DFT results

## Sn diffusion along the coincidence interface of Mo(001) with TiN(001), matched at 8:9 surface cells, rotated by 45°, TiN strained by -0.7% and -0.7%
DFT (r2SCAN) results
remark: this method missed its lab check; an idealized interface
migration barrier of the Sn_Mo–V_Mo complex in the [010] direction: 2.56 eV
migration barrier of the Sn_Mo–V_Mo complex in the [-100] direction: 2.56 eV
Em(Sn_i) along [010], interstitial or interstitialcy: 2.17 eV
Em(Sn_i) along [-100], interstitial or interstitialcy: 2.17 eV